DFT results

[r²SCAN] Ag₆La₅Ca [Cmmm, orthorhombic]: absorptive part of the interband relative permittivity at 0.5 eV = 61, absorptive part of the interband relative permittivity at 0.75 eV = 38, absorptive part of the interband relative permittivity at 1 eV = 25, absorptive part of the interband relative permittivity at 1.25 eV = 16, absorptive part of the interband relative permittivity at 1.5 eV = 11, absorptive part of the interband relative permittivity at 2 eV = 11
[r²SCAN] Sc4Hf3NbN8 [R-3m]: absorptive part of the interband relative permittivity at 3 eV = 2.3, absorptive part of the interband relative permittivity at 5 eV = 4.5
[r²SCAN] Rh₅WZr₆ [Immm, orthorhombic]: absorptive part of the interband relative permittivity at 0.5 eV = 83, absorptive part of the interband relative permittivity at 0.75 eV = 47, absorptive part of the interband relative permittivity at 1 eV = 34, absorptive part of the interband relative permittivity at 1.25 eV = 30, absorptive part of the interband relative permittivity at 1.5 eV = 25, absorptive part of the interband relative permittivity at 2 eV = 21
[r²SCAN] Ir₄TiCa₂Si₃ [P4̄m2, tetragonal]: absorptive part of the interband relative permittivity at 3 eV = 17, absorptive part of the interband relative permittivity at 5 eV = 8.8
[r²SCAN] Pt₇CaSr₂Si₂ [R3̄m, rhombohedral]: absorptive part of the interband relative permittivity at 3 eV = 9.4, absorptive part of the interband relative permittivity at 5 eV = 5.3
[r²SCAN] Au₃GeBi₂ [Imm2, orthorhombic]: absorptive part of the interband relative permittivity at 3 eV = 12, absorptive part of the interband relative permittivity at 5 eV = 5.4
[r²SCAN] In₄Au₂Ca₃ [C2/m, monoclinic]: absorptive part of the interband relative permittivity at 0.5 eV = 46, absorptive part of the interband relative permittivity at 0.75 eV = 27, absorptive part of the interband relative permittivity at 1 eV = 23, absorptive part of the interband relative permittivity at 1.25 eV = 28, absorptive part of the interband relative permittivity at 1.5 eV = 27, absorptive part of the interband relative permittivity at 2 eV = 23
[r²SCAN] Sr2CaAg2Al7 [R-3m]: absorptive part of the interband relative permittivity at 3 eV = 12, absorptive part of the interband relative permittivity at 5 eV = 4.0
[r²SCAN] AuPt₄ [Immm, orthorhombic]: absorptive part of the interband relative permittivity at 3 eV = 11, absorptive part of the interband relative permittivity at 5 eV = 4.5
[r²SCAN] Ir₂YLaGe₄ [Immm, orthorhombic]: absorptive part of the interband relative permittivity at 3 eV = 14, absorptive part of the interband relative permittivity at 5 eV = 11
[r²SCAN] GaV [P4/mmm, tetragonal]: absorptive part of the interband relative permittivity at 3 eV = 17, absorptive part of the interband relative permittivity at 5 eV = 8.9
[r²SCAN] Ca2Au4ZnAl3 [P-4m2]: absorptive part of the interband relative permittivity at 0.5 eV = 82, absorptive part of the interband relative permittivity at 0.75 eV = 63, absorptive part of the interband relative permittivity at 1 eV = 34, absorptive part of the interband relative permittivity at 1.25 eV = 27, absorptive part of the interband relative permittivity at 1.5 eV = 23, absorptive part of the interband relative permittivity at 2 eV = 12
[r²SCAN] YSc2Al3 [P4/mmm]: absorptive part of the interband relative permittivity at 3 eV = 16, absorptive part of the interband relative permittivity at 5 eV = 5.3
[r²SCAN] HgSc₃O [Pm3̄m, cubic]: absorptive part of the interband relative permittivity at 0.5 eV = 0.82, absorptive part of the interband relative permittivity at 0.75 eV = 3.8, absorptive part of the interband relative permittivity at 1 eV = 15, absorptive part of the interband relative permittivity at 1.25 eV = 17, absorptive part of the interband relative permittivity at 1.5 eV = 19, absorptive part of the interband relative permittivity at 2 eV = 32
[r²SCAN] Sn₃IrRu₂Mg₃ [P6̄2m, hexagonal]: absorptive part of the interband relative permittivity at 3 eV = 11, absorptive part of the interband relative permittivity at 5 eV = 13
[r²SCAN] Rh₂SbTe [P6̄m2, hexagonal]: absorptive part of the interband relative permittivity at 3 eV = 7.6, absorptive part of the interband relative permittivity at 5 eV = 13